{"formula": "N3Nb2Zr", "sg": "R32, #155", "case": "neutral antisite Zr on the Nb sublattice (site 2 of 2), 48-atom cell, chemical potentials of the pure elements", "xc": "PET-MAD-S 1.6 (machine-learned potential)", "defect formation energy [eV]": -1.28}
{"formula": "SSeSn2", "sg": "R3m, #160", "case": "neutral antisite S on the Sn sublattice (next to 3 S), 28-atom cell, chemical potentials of the pure elements", "xc": "HSE", "remark": "doubtful: it includes the strain energy of another functional's geometry", "defect formation energy [eV]": 1.21}
{"formula": "FeMnO6Sr2", "sg": "P4/mmm, #123", "case": "neutral vacant Sr site, 40-atom cell, chemical potentials of the pure elements", "xc": "OFR2", "remark": "doubtful: it includes the strain energy of another functional's geometry", "defect formation energy [eV]": 8.30}
{"formula": "AlSr3Zn3", "sg": "P-1, #2", "case": "neutral antisite Zn on the Sr sublattice (7-fold site), 28-atom cell, chemical potentials of the pure elements", "xc": "rev-vdW-DF2", "remark": "doubtful: it includes the strain energy of another functional's geometry", "defect formation energy [eV]": 0.85}